| compound | case | theory | remark | result |
|---|---|---|---|---|
| aqueous-phase Ge-O bond scission by H3PO4 in the SiGe oxide model cluster Ge(OH)3-OSiH3 | associative attack at 1 molar etchant, with 3 more water molecules included explicitly | r²SCAN-D4/SMD//B3LYP-D4 | this method missed its lab check; in ωB97M-V/SMD it lies below a neighboring minimum, so is no barrier from that side | G(TS3, Ge-O breaking) − ΣG(isolated reactants) at 25 °C 29.5 kJ/mol |
| clean Ge(100)-p(2×2) with buckled dimers | Cl atom (bonded to Ge of the surface) of the adsorbed product of the step MoO2Cl2 → MoO2Cl* + Cl*, surface concentration Γ = 0.78 nm⁻² | r²SCAN ΔSCF on r²SCAN+rVV10 geometries | its lab check passed, but had no case like this; the product may have lower forms | Cl 2p3/2 binding energy (referenced to the vacuum level of the adsorbate-free surface, calibrated to one measured line) 203.01 eV |
| Re–Bi pair (neutral atoms, isolated) | lowest electronic state found, relative to the separated-atom limit | scalar-relativistic MP2 | not checked against measurements; lacks spin-orbit coupling, which matters here | interatomic potential at 1.2 Å 156.9 eV; interatomic potential at 1.3 Å 103.4 eV; interatomic potential at 1.4 Å 68.47 eV; interatomic potential at 1.5 Å 45.68 eV; interatomic potential at 1.6 Å 30.18 eV; interatomic potential at 1.8 Å 11.21 eV |
| dissociation of SiBr3I into SiBr3 and I in the gas phase | - | B2GP-PLYP-D3(BJ)//ωB97X-D3(BJ) | not checked against measurements | 0 K bond dissociation energy 2.95 eV |
| gas-phase reaction Mg(dmae)2 → Mg(dmae) + dmae | dmae: 2-dimethylaminoethoxo | a collision-limit estimate on PBE0-D3(BJ) | not checked against measurements | upper bound on log10(k∞/s⁻¹) at 200 °C -28.8; upper bound on log10(k∞/s⁻¹) at 300 °C -20.0; upper bound on log10(k∞/s⁻¹) at 400 °C -13.8 |
| gas-phase reaction e + IrO2F → IrO2 + F⁺ + 2e | - | r²SCAN-D4//ωB97X-D3(BJ) | not checked against measurements | minimum energy thermochemically required for the reaction at 0 K 21.95 eV |
| gas-phase dissociative electron attachment e⁻ + CoCp(CO)(NH3) → CoCp(CO)⁻ + NH3 | - | ωB97M-V//ωB97X-D3(BJ) | not checked against measurements; a ground state's spin is unsure; spin-contaminated | minimum energy thermochemically required for the reaction at 0 K -0.29 eV |
| S substituting for Co at the coincidence interface of B20 CoSi(001) with Ta-terminated WC-type TaN(0001) | most stable site, one solute atom per 1.54 nm², matched at 8:21 surface cells, rotated by 0°, TaN strained by -0.5% and -1.5% | r2SCAN | an idealized interface, with no sites tried inside the TaN; the host has moments that may be an artifact; the interface was relaxed in a higher electronic state | closest S-Co separation at the solute atom 2.12 Å; closest S-Si separation at the solute atom 2.19 Å; closest S-Ta separation at the solute atom 2.32 Å; net Bader charge of the S solute -1.42 e; atomic volume of the S solute (Voronoi) 12.9 Å3 |